Q: What does r2SCAN meta-GGA give for Ni7Ge4 [P-6m2]?
A: The ε″ (interband, 3 eV) is 9.0 and the ε″ (interband, 5 eV) is 12.